First-principles data

Formula  Space group  System  Functional  Remark  Work-function shift Δφ with respect to the clean surface [eV]
Cu (copper)  Fm-3m  solute Pt on the (111) surface, substitutional Pt in the Cu edge row of a close-packed step (type B, triangular microfacet), Pt–Pt spacing 7.6 Å along the step, unreconstructed vicinal (332) with 11.7 Å terraces  DFT-PBEsol  converged only to about 0.04 eV  0.15
Al  Fm-3m  solute In on the (111) surface, unreconstructed, with the B step (close-packed, with a triangular microfacet), on the vicinal (332) surface with terraces 13.1 Å wide, one In per 8.5 Å of step, with In attached to the step as an adatom  DFT-PBEsol  converged only to about 0.04 eV  0.02
Mo (molybdenum)  Im-3m  solute Bi on the (110) surface, Bi adsorbed on the terrace of unreconstructed stepped (5 4 -1), with 11.5 Å terraces and step edges parallel to [1-11], one adatom every 8.1 Å along the step direction  DFT-PBEsol  converged only to about 0.04 eV  -0.10